First-principles data

Crystal, Case, Functional, Remark, "Segregation energy at the most stable site, relative to a substitutional site in bulk MoSi₂ (negative = favorable segregation) [eV]"
"MoSi₂ (C11b), (112)[1-10] symmetric tilt GB, Si on Mo site", one antisite per 0.82 nm² of boundary area, RPBE, not checked against measurements; the antisite atom relaxes over 1 Å off that site, -2.52